[ωB97M-V//r2SCAN+rVV10 with a CCSD(T) cluster correction] α-cristobalite SiO2(101) with a single-silanol density of 4.9 × 10^14 cm⁻², etch step (*O)3Si(OH) + HF(g) → (*O)3SiF + H2O(g) (HF replacing OH), 1.63 nm² cell (remark: r2SCAN+rVV10 missed its lab check on barriers): activation energy E_a, referenced to the adsorbed state = 1.37 eV, transition-state energy relative to the separated reactants = 0.79 eV, reverse barrier from the adsorbed products = 1.39 eV
[HSE06-D3(BJ)//r2SCAN+rVV10] stepped H-covered Si(001)-(2×1) with SB steps of the nonrebonded type, reaction Si2H6(g) + H* → SiH3* + SiH4(g) (exchange with a surface group; the molecule's Si atom gives one of its own H atoms to the leaving group, and takes the surface's) at a surface Si atom at a step's edge, 4.73 nm² cell (remark: not checked against measurements): E_a (relative to the adsorbed state) = 1.67 eV, transition-state energy relative to the separated reactants = 1.24 eV, reverse barrier from the adsorbed products = 1.79 eV, overall energy barrier including desorption (largest rise from any state to a later one) = 1.67 eV